PBEsol run on GaAl2P2Sb in P3m1 finished: lowest optical phonon at the zone centre (negative if imaginary) = 56.39 cm⁻¹, mean lattice thermal conductivity at 300 K = 23.77 W/(m K), lattice thermal conductivity across the c axis at 300 K = 29.26 W/(m K), lattice thermal conductivity along the c axis at 300 K = 12.81 W/(m K), mean lattice thermal conductivity at 300 K with a single isotope of each element = 24.01 W/(m K)
PBEsol run on PtS in P42/mmc, -0.5% uniaxial strain along [001] finished: mean transverse strain = 0.252 %
revPBE+D3(BJ) run on cubic CdTe, -3% uniaxial strain along [111] finished: mean electron effective mass = 0.07 m_e; vs experiment: unstrained CdTe (zincblende, F-43m): electron mass 0.1 m_e
HSEsol run on cubic Sn₅Si₃ in P4̄3m finished: calculated band gap = 0.35 eV